{"compound": "Si(100)-(2×1), with one H on each dimer atom", "system": "reaction MoCp2H2 → MoH(C5H5)2* + H* (opening one of the surface's Si-Si bonds; MoCp2H2 = bis(cyclopentadienyl)dihydridomolybdenum), 1.18 nm² cell", "method": "r2SCAN+rVV10", "interatomic distance across the newly formed Mo–Si bond in the relaxed product [Å]": 2.65, "interatomic distance across the newly formed H–Si bond in the relaxed product [Å]": 1.49}